Simulation summary

[optB88-vdW//r²SCAN+rVV10] pristine (100) surface of TiN, (cyclopentadienyl)indium adsorbed on a full inhibitor layer of aniline (bound by aniline → C6H6N* + ½ H2; 4.5 per nm²), simulation cell cross-section 1.78 nm² (remark: not checked against measurements; its electronic state is in doubt): molecular adsorption energy (negative if bound) = -0.38 eV
[HSE06-D3(BJ)//r²SCAN+rVV10] amorphous HfO2 with 6.7 OH per nm², MoO2Cl2 adsorbed on a full inhibitor layer of ethanol (bound by EtOH + OH* → C2H5O* + H2O; 5.9 per nm²), less one molecule per cell,, 1.19 nm² cell (remark: not checked against measurements; one patch of a glass that a learned potential made): molecular adsorption energy (negative if bound) = -1.34 eV